Within optB88-vdW, the (100) facet of Cu₈Fe (No. 139) (slab thickness = 7.6 Å) (remark: not the ground state; doubtful) is found to have a spin polarization around the Fermi energy of -45.85 %.
Within vdW-DF2, SnCrO₂ (No. 194) is found to have a spin polarization around the Fermi energy of 28.89 % and a largest local spin magnetic moment μ_spin of 2.793 μB.
Within HSE06, a neutral Ba monovacancy (VBa) in RhMnBaP₂ (No. 119) (25-atom host supercell) (remark: doubtful) is found to have a spin polarization around the Fermi energy of 1.85 %, a net spin magnetization integrated over the cell of 14.74 μB and a largest local spin magnetic moment μ_spin of 3.473 μB.
Al on the Fe site (AlFe) in Heusler Co₂FeGe (site fraction 1/8) was studied in PBEsol (remark: doubtful), where its spin polarization around the Fermi energy equals -63.90 %.
A neutral Cu-on-Y antisite defect (CuY) (14-fold site) in Bi₂CuY₆ (No. 157) (27-atom host supercell) was studied in PBEsol, where its spin polarization around the Fermi energy equals -2.10 % and its largest local spin magnetic moment μ_spin equals 0.164 μB.
Within LDA, Ni on the Cr site (NiCr) in WTiCrN₃ (No. 156) (site fraction 1/4) (remark: doubtful: the result may owe much to the strain of another method's geometry) is found to have a spin polarization around the Fermi energy of 28.56 %, a net spin magnetization integrated over the cell of 5.32 μB and a largest local spin magnetic moment μ_spin of 1.511 μB.
The (110) facet of Pd₂PtFe₃ (No. 47) (slab thickness = 6.5 Å) was studied in HSE06 (remark: doubtful), where its spin polarization around the Fermi energy equals -31.13 %.
L12 Pt₃Mn was studied in PBEsol (remark: doubtful), where its spin polarization around the Fermi energy equals 38.52 %.